F2 K1 N1 Sr2 [P-3m1, no. 164], (01-11)-oriented surface
functional: r2SCAN
surface formation energy: 0.56 J m-2

ilmenite-type ZnTiO3
functional: r2SCAN+U+rVV10
compression modulus: 199 GPa

Ir2 Pt5 Sn7 Ta6 [P1, no. 1]
functional: r2SCAN
crystallographic density Dx: 12.97 g cm⁻³
formation energy with respect to competing phases: 13 meV atom⁻¹
E_coh per atom: 6.19 eV/atom

In2 Mg4 N1 [Cmmm, no. 65]
functional: r2SCAN
average volume per atom: 18.1 Å3/atom

NbVO5 [Pnma]
functional: r2SCAN+rVV10
formation enthalpy: -2.71 eV/atom

Na2Li2Sr2CaSi2N6 [P1], (1-10) surface
functional: r2SCAN
remark: may be polar
surface formation energy: 0.86 J m-2

PbI2 [Cccm]
functional: r2SCAN+rVV10
magnetic moment per atom: 0.00 μ_B/atom

O6 Sc4 Y1 [Cmcm, no. 63]
functional: r2SCAN
crystallographic density Dx: 4.79 g cm⁻³
formation energy with respect to competing phases: 67 meV atom⁻¹
E_coh per atom: 6.83 eV/atom
DOS(EF): 0.30 per eV per atom